Computed values

Q: What does GGA-PBE give for the (100) facet of orthorhombic TiTaS₂ in #44 (9.8-Å-thick slab)?
A: The mean nearest-neighbor separation is 2.470 Å, the height difference between the highest and lowest nuclei in the film is 8.576 Å and the shortest interatomic distance is 2.420 Å.

Task: estimate the GGA-PBE result for a slab cut parallel to the (100) plane of Zr₂Zn (approx. thickness 8 Å, Au instead of the outermost Zn).
Answer: mean nearest-neighbor separation 2.891 Å, thickness t measured between outermost atomic centres 6.398 Å and shortest interatomic distance between a substituted site and the remainder of the film 2.878 Å

Task: estimate the GGA-PBE result for the (100) facet of orthorhombic Mg₆SiGe₂ in #71 (6.8-Å-thick slab).
Answer: mean nearest-neighbor separation 2.734 Å, height difference between the highest and lowest nuclei in the film 4.833 Å and shortest interatomic distance 2.690 Å

Q: What does GGA-PBEsol give for the (11-20) facet of trigonal PbSi₅ in #156 (6.0-Å-thick slab)?
A: The mean nearest-neighbor separation is 2.380 Å, the height difference between the highest and lowest nuclei in the film is 5.043 Å and the shortest interatomic distance is 2.281 Å.

Task: estimate the GGA-PBEsol result for the (11-20) facet of rhombohedral PbSnSSe in #160 (12.6-Å-thick slab).
Answer: mean nearest-neighbor separation 2.696 Å, height difference between the highest and lowest nuclei in the film 10.50 Å and shortest interatomic distance 2.620 Å

Q: What does DFT-LDA give for the (10-10) surface of NiAs-type SnCu in P63/mmc (14.1 Å film)?
A: The mean nearest-neighbor separation is 2.538 Å, the height difference between the highest and lowest nuclei in the film is 12.59 Å and the shortest interatomic distance is 2.442 Å.

Q: What does PBE+D3(BJ) give for an atomically thin sheet of orthorhombic ZrTiN₂Cl₂ in #25 (thickness of 2 layers)?
A: The mean nearest-neighbor separation is 2.211 Å, the thickness t measured between outermost atomic centres is 13.43 Å and the avg. interlayer spacing is 7.970 Å.

Q: What does PBE+D3(BJ) give for a sheet of GaS in R-3m (3 layers)?
A: The mean nearest-neighbor separation is 2.344 Å, the thickness t measured between outermost atomic centres is 19.99 Å and the avg. interlayer spacing is 7.685 Å.